Computed values

Crystal	Space group	Functional	Bulk modulus [GPa]
SrCoAs2O7	P21/c	r2SCAN+U	61